Calculated properties

crystal  symmetry  functional  formation energy per atom [eV per atom]
B4AsP3  Pmn21, #31  HSE06 hybrid DFT  -0.38
Co2Ni3P3  I4/mmm, #139  r2SCAN meta-GGA  -0.49
Ta7Nb6Te26  R-3c, #167  r²SCAN+D4  -0.45
Sc4O  P63/mmc, #194  GGA-PBEsol  -1.20